Simulation summary

formula; system; method; remark; E_seg^FS (substitutional site in bulk Mo → most stable site on either fracture surface, negative = bound) [eV]
Ta at the Σ3 (110) twist grain boundary in bcc Mo; one solute atom per 0.84 nm²; r2SCAN; not checked against measurements; 0.02